{"formula": "gaseous triphenylbismuth (BiPh3)", "case": "Bi atom (bonded to 3 C), one molecule in free space", "xc": "HSE06 ΔSCF on r2SCAN+rVV10 geometries", "remark": "its lab check passed, but lacked some of these elements; its calibration, in a metal, may not carry over", "Bi 4f7/2 binding energy (referenced to the vacuum level, calibrated to one measured line) [eV]": 163.21}